Simulation summary

Crystal	Symmetry	Functional	Remark	Result	measured
ZnLu2S4	Fd-3m, cubic	G0W0 with the Wannier-Mott model (from r²SCAN)	with the binding by the Wannier-Mott model	calculated E_g^opt (G0W0+BSE) 2.09 eV	ZnLu2S4 (olivine type, Pnma): band gap 3.7 eV
Ti2HgCaO6	R3, rhombohedral	G0W0 with the Bethe-Salpeter equation (from r²SCAN)	-	calculated E_g^opt (G0W0+BSE) 3.12 eV; lowest G₀W₀-BSE excitation energy at Q = 0 3.12 eV; calculated exciton binding energy included in the optical gap 0.21 eV	-
MoGa2N4	R-3, rhombohedral	G0W0 with the Bethe-Salpeter equation (from r²SCAN)	-	calculated E_g^opt (G0W0+BSE) 2.67 eV; lowest G₀W₀-BSE excitation energy at Q = 0 2.67 eV; calculated exciton binding energy included in the optical gap 0.44 eV	-
BPH4	Amm2, orthorhombic	G0W0 with the Bethe-Salpeter equation (from r²SCAN)	-	calculated E_g^opt (G0W0+BSE) 6.10 eV; lowest G₀W₀-BSE excitation energy at Q = 0 6.18 eV; calculated exciton binding energy included in the optical gap 1.05 eV	-